According to r²SCAN, K2PbSnCl6 (potassium lead tin chloride) [R3, No. 146] has a lowest optical phonon at the zone centre (negative if imaginary) of 52.44 cm⁻¹, a mean electronic relative permittivity of 3.280, a long-wavelength refractive index (mean over directions) of 1.811 and a birefringence (extraordinary less ordinary index) of -0.031.

At the PET-OMAD-S (machine-learned potential) level, the Ba-Na-In compound Ba2NaIn [Fm-3m, No. 225] shows a lowest optical phonon at the zone centre (negative if imaginary) of 60.26 cm⁻¹.